First-principles data

| crystal | space group | theory | result |
|---|---|---|---|
| Fe5Ni4 intermetallic | I4/mmm, tetragonal | r²SCAN | V/N 11.3 Å^3/atom |
| CaBeO2 | P3121 | r²SCAN | computed energy band gap 5.87 eV |